First-principles data

According to DFT (PBEsol), a neutral Cr vacancy in MgMnCr4Se8 (space group F-43m) (28-atom cell, from the pure elements) has an energy of formation of 2.34 eV.